1. low-density a-InGaZnO$_{4}$ (ρ = 5.24 g/cm³), O atom (neighbours Zn at 1.81 Å (which has 3 O), Ga at 1.84 Å (4 O), In at 2.07 Å (4 O); 2.31 Å from the defect) at an O vacancy (charge +2; the missing O was bonded to 2 In and 2 Zn; nearest metals In at 2.4 Å, Zn at 2.4 Å, Zn at 2.5 Å, In at 2.7 Å and Ga at 3.4 Å): DFT (r2SCAN) (remark: such values missed their lab check; a learned potential made the glass) quadrupole coupling C_Q of ¹⁷O 6.19 MHz, field-gradient asymmetry η 0.13